We ran r2SCAN meta-GGA on an O vacancy with added H and F near the interface of amorphous HfO2 on amorphous InGa3Zn2O8 (0.7 Å into the amorphous InGa3Zn2O8 from interface 1) (remark: one site in one model; one charge is only metastable; the passivant doesn't stay bonded at the defect; the same calculation in HSE06 missed its lab check) and found that its (+2/+1) charge transition level above the VBM of amorphous InGa3Zn2O8 is 3.20 eV.
When H_i near the a-Al2O3/a-InGa3Zn2O8 interface (1.4 Å into the amorphous InGa3Zn2O8 from interface 2, bonded to 1 O at charge +1, bonded to 2 Ga at charge -1) is calculated with HISS (remark: one site in one model; a metastable level in HSE06; the same calculation in HSE06 missed its lab check), the (0/-1) charge transition level above the VBM of amorphous InGa3Zn2O8 is 2.70 eV.